{"formula": "TiNbPt8", "sg": "No. 115", "xc": "r2SCAN", "magnetization M [μB per atom]": 0.0}
{"formula": "alpha-cadmium chromate", "xc": "r2SCAN", "magnetization M [μB per atom]": 0.0}
{"formula": "ordered Hg0.5Zn0.5O", "sg": "No. 166", "xc": "r²SCAN+rVV10", "magnetization M [μB per atom]": 0.0}
{"formula": "EuScS2", "sg": "R-3m", "xc": "r2SCAN", "magnetization M [μB per atom]": 0.0}
{"formula": "Li2CdCl4", "sg": "No. 74", "xc": "r²SCAN+rVV10", "magnetization M [μB per atom]": 0.0}
{"formula": "Ba2PdBi", "sg": "No. 225", "xc": "r²SCAN+rVV10", "magnetization M [μB per atom]": 0.0}
{"formula": "SrSn2Br6", "sg": "No. 12", "xc": "rev-vdW-DF2", "magnetization M [μB per atom]": 0.0}
{"formula": "lutetium monogermanide (LuGe)", "sg": "No. 63", "xc": "PBE", "magnetization M [μB per atom]": 0.0}
{"formula": "zinc hydroxide (Zn(OH)2)", "sg": "No. 14", "xc": "r²SCAN+rVV10", "magnetization M [μB per atom]": 0.0}
{"formula": "Th3Si", "sg": "No. 221", "xc": "PBE", "magnetization M [μB per atom]": 0.0}
{"formula": "defect chalcopyrite CdGa2Se4", "sg": "I-4", "xc": "optB86b-vdW", "magnetization M [μB per atom]": 0.0}
{"formula": "BaCa4Sb3", "sg": "No. 162", "xc": "PBE", "magnetization M [μB per atom]": 0.0}
{"formula": "Ba2MoO5", "sg": "No. 62", "xc": "r2SCAN", "magnetization M [μB per atom]": 0.0}
{"formula": "Ba3As2", "sg": "Cmcm", "xc": "r²SCAN+rVV10", "magnetization M [μB per atom]": 0.0}
{"formula": "Y2Pd6B", "sg": "No. 225", "xc": "r2SCAN", "magnetization M [μB per atom]": 0.0}
{"formula": "Cr2BeB2", "sg": "No. 127", "xc": "PBE", "magnetization M [μB per atom]": 0.3}